baddeleyite-type HfO2, La dopant on a Hf site neighboring a Ta dopant on a Hf site, charge -1, spin 1/2, about C1 symmetry, nucleus: Ta with 7 O at 1.98 to 2.25 Å, part of the defect and with the most spin by DD-PBE0 on HSE06 geometries (remark: transition-metal guests' couplings missed their lab check; much of the isotropic part may be the PAW potential's error; the PAW potential made test molecules' isotropic parts too large; the orbital term is left out, and may be large; the isotropic part lacks core polarization) => isotropic ¹⁸¹Ta hyperfine coupling a -532 MHz